DFT results

At the r2SCAN meta-GGA level, GaAlLi$_{2}$S$_{3}$Se (space group #1) shows an average high-frequency dielectric constant of 4.458 and a direction-averaged n(0) of 2.111.